DFT results

[PBEsol on HSE06 geometries] wurtzite AlN [P63mc], Y_Al–Hf_Al, charge 0, spin 1/2, about C1 symmetry, nucleus: Al with 4 N at 1.86 to 1.90 Å, 3.14 Å from the atom with the most spin: aluminum-27 nuclear quadrupole coupling eQV_zz/h = -3.59 MHz, ∫(ρ↑ − ρ↓) dV over the atom's Voronoi cell = 0.006 electrons
[r2SCAN on HSE06 geometries] α-Al2O3 [R-3c], La on Al's site next to interstitial Cu, charge 0, spin 1/2, about C1 symmetry, nucleus: Al with 6 O at 1.77 to 2.11 Å, 4.08 Å from the atom with the most spin (remark: this charge is never the stable one): aluminum-27 nuclear quadrupole coupling eQV_zz/h = -14.9 MHz, ∫(ρ↑ − ρ↓) dV over the atom's Voronoi cell = 0.006 electrons